crystal; symmetry; system; functional; minimum direct band gap E_g (G0W0 on r2SCAN) [eV]; smallest vertical gap minus band gap by single-shot GW on r2SCAN orbitals [eV]
Al2Te2O5(TeO3)2; #1; start: r²SCAN; G0W0@r²SCAN; 6.35; 0.07